{"formula": "RuCu3Al6", "sg": "P3m1, No. 156", "case": "In on the Al site (In_Al) (site 1 of 6), 1 in 18", "xc": "HSE06", "remark": "doubtful: it includes the strain energy of another functional's geometry", "ΔE_sub [eV]": 0.61}
{"formula": "pyrite-type SiN2", "case": "Au on the Si site (Au_Si), 1 in 8", "xc": "r2SCAN", "ΔE_sub [eV]": 8.21}
{"formula": "LaSbO4", "sg": "C2/c, No. 15", "case": "Bi on the La site (Bi_La), 1 in 8", "xc": "LDA", "ΔE_sub [eV]": 6.42}
{"formula": "HfTi7C2N2", "sg": "Pmm2, No. 25", "case": "O on the N site (O_N) (next to 2 Hf and 4 Ti), 1 in 6", "xc": "HSE06", "ΔE_sub [eV]": -1.43}
{"formula": "HfGeSi2O8", "sg": "Cmm2, No. 35", "case": "S on the O site (S_O) (next to 1 Ge, 1 Hf and 1 Si), 1 in 16", "xc": "optB88-vdW", "remark": "doubtful: it includes the strain energy of another functional's geometry", "ΔE_sub [eV]": 4.70}
{"formula": "Rb2PdHg2Cl8", "sg": "C2/m, No. 12", "case": "Se on the Cl site (Se_Cl) (1-fold site), 1 in 16", "xc": "PBEsol", "ΔE_sub [eV]": 1.71}
{"formula": "ZrTiMoCu", "sg": "F-43m, No. 216", "case": "Mg on the Ti site (Mg_Ti), 1 in 8", "xc": "MACE-MPA-0 (machine-learned potential)", "ΔE_sub [eV]": 0.97}
{"formula": "Zr3NiO", "sg": "Cmcm, No. 63", "case": "Ge on the Ni site (Ge_Ni), 1 in 6", "xc": "r2SCAN", "ΔE_sub [eV]": -0.55}
{"formula": "B20 PtAl", "sg": "P213", "case": "Sb substituting for Pt, 1 in 16", "xc": "PET-OMat-S (machine-learned potential)", "ΔE_sub [eV]": 3.86}
{"formula": "Zr5Pb3Sb", "sg": "P6_3/mcm, No. 193", "case": "In on the Pb site (In_Pb), 1 in 12", "xc": "mBEEF", "remark": "doubtful: it includes the strain energy of another functional's geometry", "ΔE_sub [eV]": 0.10}
{"formula": "MoInF6", "sg": "R-3, No. 148", "case": "Nb on the Mo site (Nb_Mo), 1 in 4", "xc": "r2SCAN", "remark": "doubtful: two programs disagree under PBEsol", "ΔE_sub [eV]": -1.38}
{"formula": "Zr2AgIn", "sg": "I4/mmm, No. 139", "case": "Pb on the In site (Pb_In), 1 in 8", "xc": "PBEsol", "ΔE_sub [eV]": 0.19}
{"formula": "Zr4AuSnC2", "sg": "P-6m2", "case": "Zn substituting for Au, 1 in 4", "xc": "r2SCAN", "remark": "doubtful", "ΔE_sub [eV]": 0.62}
{"formula": "Ge3S2Se", "sg": "P2_1/m, No. 11", "case": "P on the S site (P_S) (site 2 of 2), 1 in 8", "xc": "LDA", "remark": "doubtful: it includes the strain energy of another functional's geometry", "ΔE_sub [eV]": 1.07}
{"formula": "thortveitite (Sc2Si2O7)", "case": "Ru on the Si site (Ru_Si), 1 in 8", "xc": "SevenNet-0 (machine-learned potential)", "ΔE_sub [eV]": 7.13}
{"formula": "Cu2CdSnSe2Te2", "sg": "Fmm2", "case": "Cl substituting for Te, 1 in 8", "xc": "rev-vdW-DF2", "remark": "doubtful: it includes the strain energy of another functional's geometry", "ΔE_sub [eV]": -0.88}
{"formula": "Cd7Se6Te", "sg": "R3m, No. 160", "case": "Cu on the Cd site (Cu_Cd) (site 5 of 7), 1 in 21", "xc": "r2SCAN", "ΔE_sub [eV]": 1.78}
{"formula": "BeAg2GeSe4", "sg": "I-4, No. 82", "case": "As on the Se site (As_Se), 1 in 16", "xc": "HSE06", "remark": "doubtful: it includes the strain energy of another functional's geometry", "ΔE_sub [eV]": 1.58}
{"formula": "Ag2Bi2O2SSe", "sg": "P4mm", "case": "Sb substituting for Bi (site 2 of 2), 1 in 8", "xc": "SevenNet-l3i5+D3(BJ) (machine-learned potential)", "ΔE_sub [eV]": 0.07}
{"formula": "ZnN6", "sg": "C2, No. 5", "case": "As on the Zn site (As_Zn), 1 in 4", "xc": "PBEsol", "ΔE_sub [eV]": 2.98}
{"formula": "rutile VO2", "sg": "P4_2/mnm, No. 136", "case": "La on the vanadium site (La_V), 1 in 8", "xc": "LDA", "remark": "doubtful: it includes the strain energy of another functional's geometry", "ΔE_sub [eV]": 0.47}
{"formula": "Mg3Cd3Se4Te2", "sg": "P3m1, No. 156", "case": "Sb on the Te site (Sb_Te) (next to 4 Cd), 1 in 8", "xc": "PBEsol", "ΔE_sub [eV]": 1.37}
{"formula": "Zr2PdAl3", "sg": "R-3m", "case": "V substituting for Zr, 1 in 8", "xc": "HSE06", "ΔE_sub [eV]": 0.08}
{"formula": "V3B2", "sg": "P4/mbm", "case": "Cd substituting for V (12-fold site), 1 in 18", "xc": "r2SCAN", "ΔE_sub [eV]": 3.23}